Calculations on neutral C in an interstitial position (C$_\text{i}$) in TiMo$_{6}$ (P$\bar{1}$) (calculated in a cell of 28 atoms) with DFT-PBEsol yield an average DOS within approximately ±0.4 eV of the Fermi level of 0.616 states/eV per atom. Calculations on AgZn (R$\bar{3}$m) with LAK yield an average DOS within approximately ±0.4 eV of the Fermi level of 0.256 states/eV per atom. Calculations on B20 PtAl with DFT-PBE (remark: doubtful) yield an average DOS within approximately ±0.4 eV of the Fermi level of 0.162 states/eV per atom. Calculations on a neutral B vacancy in AlB2-type TiB2 (P6/mmm) (24-atom cell) with DFT-PBEsol yield an average DOS within approximately ±0.4 eV of the Fermi level of 0.271 states/eV per atom.